Calculated properties

- InGaZnO₄ (amorphous, low density, 4.75 g/cm³), Ga atom (bonded to 4 O at 1.78 to 1.89 Å), no defects, quench #6: r2SCAN (remark: such values missed their lab check; a learned potential made the glass) C_Q(⁷¹Ga) -18.7 MHz, electric-field-gradient (EFG) asymmetry η 0.21